B2GP-PLYP-D3(BJ)//ωB97X-D3(BJ) run on gas-phase dissociative electron attachment e⁻ + IrMe(CO)3 → Ir(CO)3 + CH3⁻ (remark: not checked against measurements) finished: E_th (thermochemical, 0 K) = 2.88 eV
DFT-LDA run on MgO:Be (rock salt, 1 Be_Mg in 16 f.u.), film with 0% equibiaxial strain in the (001) plane, R3m symmetry, axes a_pc ≤ b_pc, monodomain, cell fully clamped, 0 K (remark: the same calculation in r2SCAN+rVV10 missed its lab check; r2SCAN+rVV10 misses the rise in permittivity seen in real (Be,Mg)O films) finished: mean static relative permittivity = 9.96, static out-of-plane permittivity = 9.96, ε_a(0) = 9.96, static permittivity in the b direction = 9.96, static permittivity parallel to the c axis = 9.96
LAK on r2SCAN geometries run on amorphous InGaZnO₄ quenched at 3 K/ps, In atom (bonded to 5 O; 2.57 Å from the defect) at an O vacancy (charge +2; the missing O was bonded to 2 In and 1 Ga; nearest metals In at 2.5 Å, In at 2.6 Å, Ga at 2.6 Å, Ga at 3.2 Å and Zn at 3.2 Å) (remark: such values missed their lab check, which had only other elements; a learned potential made the glass; the sign means little, as η is near 1) finished: C_Q(¹¹⁵In) = 259 MHz
r2SCAN ΔSCF on r2SCAN+rVV10 geometries run on bare Mo(110), C atom (bonded to 3 H and Hf, and to 2 Mo of the surface) of intact adsorbed HfCp2Me2, coverage 0.89 per nm² (remark: its lab check passed, but had no case like this; partly dissociated, with a bond stretched by over 18%; at best metastable, as a reacted form is lower) finished: binding energy of the C 1s photoemission line (zero at the Fermi level, calibrated using one measured line) = 284.52 eV
r2SCAN meta-GGA run on amorphous mixed oxide of indium, gallium and zinc in the atomic proportions 4:1:1, In atom (bonded to 5 O at 2.04 to 2.22 Å), quenched, defect-free, sample ID 3 (remark: such values missed their lab check, which had only other elements; a learned potential made the glass) finished: C_Q(¹¹⁵In) = -301 MHz, η_Q = 0.56
r2SCAN+rVV10 run on (10-10)-oriented ruthenium with a clean surface, etch step O3(g) → O (on 2 Ru) + O2 (on 2 Ru) (O3 breaking its O-O bond), 0.92 nm² surface cell (remark: not checked against measurements; no saddle was found; r2SCAN+rVV10's magnetism here may be an artefact) finished: E_a from the initial state of the path = 0.00 eV
LAK on r2SCAN geometries run on amorphous Ga-Zn oxide (Ga:Zn = 1:1), O atom (bonded to 2 Ga and 1 Zn; 3.27 Å from the defect) at an O vacancy (charge +2; the missing O was bonded to 1 Ga and 3 Zn; nearest metals Zn at 2.0 Å, Zn at 2.3 Å, Zn at 2.5 Å, Ga at 3.2 Å and Ga at 3.2 Å) (remark: such values missed their lab check; a learned potential made the glass; includes a lasting rearrangement of the glass) finished: ¹⁷O NMR quadrupolar coupling parameter C_Q = 6.44 MHz
PBEsol ΔSCF on r2SCAN+rVV10 geometries run on clean (111) facet of bixbyite-structured In₂O₃, Hf atom (in Cl3Hf; bonded to 3 Cl, and to 2 O of the surface) of the adsorbed product of the step HfCl4 → HfCl3* + Cl*, surface concentration Γ = 0.56 nm⁻² (remark: not checked against measurements; the product may have lower forms; less sure for a transition metal in a compound) finished: Hf 4f7/2 binding energy shift relative to Hf bonded to 4 Cl in gas-phase HfCl₄ = -2.60 eV
r2SCAN meta-GGA run on lanthanum- and germanium-doped Pca2_1 Hf₀.₅Zr₀.₅O₂ with the two dopants on 12.5% and 6.25% of the cation sites respectively and 3.12% of the O sites vacant for charge compensation, zero stress, single Hf₁₃Zr₁₃La₄Ge₂O₆₂ SQS, single domain, axis 1 ∥ long axis, axis 3 ∥ P (fluorite reference) (remark: not checked against measurements) finished: elastic constant C44 = 54 GPa, elastic constant C55 = 46 GPa, elastic constant C66 = 79 GPa
rev-vdW-DF2//r2SCAN+rVV10 run on a-SiO₂ with surface OH (rearranged structure) after OH → Cl exchange at 0.7 sites/nm², reaction OH(surface) + HCl(g) → Cl(surface) + H2O(g), 1.45 nm² surface cell (remark: not checked against measurements; one patch of a glass that a learned potential made) finished: avg. reaction energy, zero to current coverage = 0.18 eV
ωB97M-V//ωB97X-D3(BJ) run on gaseous SiMe3(OAc), name: (acetato)trimethylsilane (remark: the ion is at best metastable) finished: C 2p component of the MO hosting the attached electron after geometry relaxation of the anion = 47 %, O 2p component of the MO hosting the attached electron after geometry relaxation of the anion = 28 %, C 2s component of the MO hosting the attached electron after geometry relaxation of the anion = 8 %, H 1s component of the MO hosting the attached electron after geometry relaxation of the anion = 7 %, fraction of the relaxed anion's excess-electron orbital outside the occupied free-atom shells = 6 %, excess-electron orbital RMS radius (optimised anion) = 1.8 Å
RPBE//rev-vdW-DF2 run on conversion of surface-bound AlH₃Cl and WO₂Cl into surface-bound WHO₂Cl and AlH₂Cl on W(110) finished: reaction barrier referenced to the separately adsorbed reactants = 0.45 eV
ωB97M-V//ωB97X-D3(BJ) run on gas-phase dissociative electron attachment e⁻ + MgCl(NMe2) → Mg(NMe2)⁻ + Cl (remark: not checked against measurements) finished: E_th (thermochemical, 0 K) = 3.68 eV
r2SCAN meta-GGA run on CsCl-type NiAl(110) / about 10 Å of melt-quenched TaN / CsCl-type NiAl(110) junction, lowest-energy structure of 3 small-cell samples, stack written from bottom to top, close-packed directions parallel (remark: this method missed its lab check; a learned potential made the glass) finished: unrelaxed work of separation at the weakest rigid cut = 3.34 J m⁻², relaxed W_sep, weakest rigid-cut plane = 2.17 J m⁻², rigid work of separation (between the lower NiAl and the TaN) = 3.51 J/m², rigid work of separation (between the TaN and the upper NiAl) = 3.34 J/m²
r2SCAN+rVV10//rev-vdW-DF2 run on H loss from SiH₂Cl* to give SiHCl* and H* on the Si-terminated (210) facet of TiSi (axis convention b < c < a) (remark: not checked against measurements) finished: energy of reaction with all species adsorbed separately = 0.10 eV
r2SCAN meta-GGA run on wurtzite ZnO:Ga with 4.17% cation-site substitution and 2.08% of cation sites vacant for charge compensation, no applied stress, one SQS realization with cell contents Zn₄₅Ga₂O₄₈ (remark: not checked against measurements) finished: thickness-extensional coupling factor squared, k_t² = 7.5 %
optB88-vdW//rev-vdW-DF2 run on reaction cyclo[CH(Si)CHCHCHCH]* → (Cp)* + Si* on Ru/Si-terminated CsCl-type RuSi(110) (remark: not checked against measurements) finished: energy of reaction with all species adsorbed separately = 0.29 eV
r2SCAN+rVV10 run on one manganese atom on an unsupported, defect-free monolayer of InSe, at the lowest-energy site finished: magnitude of z relative to the sheet midplane = 0.12 Å, Mn Bader charge = 0.45 e, Mn magnetic moment (Hirshfeld) = 3.29 Bohr magnetons, spin moment of the whole cell (N↑ − N↓) = 3 Bohr magnetons, nearest-neighbour Mn–Se distance = 2.33 Å, nearest-neighbour Mn–In distance = 2.73 Å
ωB97X-D3(BJ) run on gaseous GeMe(NH2)3⁺, doublet, cation of: triamino(methyl)germane finished: lowest spin population on any coordinated NH2 group from Hirshfeld analysis = 0.00, highest Hirshfeld spin population of any NH2 group = 0.50
HSE06 ΔSCF on r2SCAN+rVV10 geometries run on clean monoclinic HfO₂(-111) slab, C atom (in C4F5; bonded to 2 C and F) of reacted hexafluorobutadiene (split into C4F5 (on Hf and O) and F (on Hf)), surface concentration Γ = 0.76 nm⁻² (remark: its lab check passed, but had no case like this; other products may be lower; less sure, as electrons probably drifted into a level that the hole pulls down) finished: E_B(C 1s) (adsorbate-free surface E_vac = 0, calibrated to one experimental line) = 293.50 eV
harmonic transition-state theory on optB88-vdW//rev-vdW-DF2 run on bond scission of adsorbed CH₃CH that gives CH₂CH* and H* on platinum (111) (remark: the same calculation in rev-vdW-DF2 missed its lab check on barriers) finished: log10 of the rate constant of the forward reaction in s⁻¹ at 200 °C = 6.6, log10 of the rate constant of the forward reaction in s⁻¹ at 300 °C = 7.7, log10 of the rate constant of the forward reaction in s⁻¹ at 400 °C = 8.5, log10 of the site-normalized backward rate constant in s⁻¹ at unit coverages, 300 °C = 6.0
r2SCAN+rVV10//rev-vdW-DF2 run on *Al(C₂H₅) → *Al + *C₂H₅ on IrAl(110), Al/Ir-terminated (remark: this method puts whole depositions too far uphill) finished: energy of reaction with all species adsorbed separately = 0.79 eV
HSE06 on r2SCAN geometries run on amorphous In-Ga-Zn oxide (In:Ga:Zn = 10:1:1), O atom (bonded to 3 In and 1 Zn at 1.91 to 2.22 Å), defect-free, quenched sample 3 (remark: such values missed their lab check; a learned potential made the glass) finished: ¹⁷O NMR quadrupolar coupling parameter C_Q = 1.90 MHz
DFT (PBEsol) run on polar orthorhombic (Pca21) Hf0.5Zr0.5O2 with Ca on 3.12% of the cation sites and compensating vacancies on 1.56% of the O sites, (001) film at -2% biaxial strain, one quasi-random Zr16Hf15CaO63 cell, single domain, axis 1 the long one and 3 along the polarization as counted from fluorite (remark: not checked against measurements; functionals disagree widely) finished: piezoelectric coefficient e33 = -0.71 C/m2